With optB88-vdW, we obtain for monoclinic BaSrAu₂Si₄P₆ (space group Pm) a CBM effective mass of 0.66 m₀.
Calculations on cubic Fr₂AgAsCl₆ (space group Fm3̄m) (biaxial ε∥ = -2.4%, (001) plane) with PBEsol yield a frequency of the lowest Γ-point optical mode (negative values denote imaginary frequencies) of 38.36 cm^-1, a relative permittivity εr (electronic contribution, averaged over directions) of 5.513, a n∞ (orientational average) of 2.348 and a birefringence (ne − no) of -0.130.
With HSEsol, we obtain for monoclinic KLa₂NbO₆ (space group C2/m) (+2% (001) biaxial strain, out-of-plane dimension fixed) a calculated electronic band gap of 5.23 eV.
Calculations on tetragonal PdRh₂Zn (space group I4̄m2) with LDA yield a density of states within about 0.2 eV of the Fermi energy of 1.008 states/eV per atom and an average band velocity magnitude at EF of 2.355 10⁵ m/s.
With HSE06, we obtain for monoclinic Ca₂AuIn₃ (space group Cm) (remark: doubtful: it includes the strain energy of another functional's geometry) an E_form of -0.57 eV/atom.
Calculations on tetragonal TiNi₄Al₅ (space group P4/mmm) with OFR2 yield a density of states within about 0.2 eV of the Fermi energy of 0.492 states/eV per atom.
Calculations on Ga2Al3As5 (space group I-4m2) with HSE06 yield an E_form of -0.56 eV/atom.
Calculations on rhombohedral thallium(I) hexafluoroantimonate (space group R3̄) with PET-MAD-S 1.6 (machine-learned potential) yield a frequency of the lowest Γ-point optical mode (negative values denote imaginary frequencies) of 45.04 cm^-1.